α-quartz GeO2 (P3121), Cu migration by the interstitial mechanism, path: the lowest for long-range travel along one line, charge +2 by DFT (PBEsol) (remark: a rival form or path lies close; the supercell may bias an open shell's anisotropy; not checked against measurements) -> lowest principal value of the saddle's elastic dipole less the ground state's orientation average (positive if it expands the crystal) -0.5 eV, middle principal value of the saddle's elastic dipole less the ground state's orientation average (positive if it expands the crystal) 1.0 eV, highest principal value of the saddle's elastic dipole less the ground state's orientation average (positive if it expands the crystal) 1.9 eV